α-cristobalite SiO$_{2}$(101) surface with 4.9 single silanol groups per nm², O atom (in C6H14O3V; bonded to V; accepting an H bond from O) of the adsorbed product of the step O-H* + VO(OiPr)3 → O-VO(OiPr)2* + iPrOH, coverage = 0.61/nm2 / HSE06 ΔSCF on r²SCAN+rVV10 geometries (remark: its lab check passed, but had no case like this; the product may have lower forms) / O 1s binding energy (referenced to the vacuum level of the adsorbate-free surface, calibrated to one measured line) 537.02 eV / O 1s chemical shift referenced to the substrate's own O 1s line -0.93 eV